Q: What does r2SCAN give for Ga_i near the a-Al$_2$O$_3$/a-InGa$_3$Zn$_2$O$_8$ interface (1.3 Å into the amorphous InGa3Zn2O8 from interface 1, bonded to 4 O at charge +3, bonded to 1 Ga + 3 O at charge +1, Fermi level at the VBM of amorphous InGa3Zn2O8, against α-Ga) (remark: one site in one model; includes a wider rearrangement of the stack; the defect moves or rebonds away from this site; not converged with the cell's size; an unsure charge correction; not checked against measurements)?
A: The formation energy of the defect with charge q = +3 is -6.81 eV, the formation energy of the defect with charge q = +2 is -3.26 eV and the formation energy of the defect with charge q = +1 is -1.84 eV.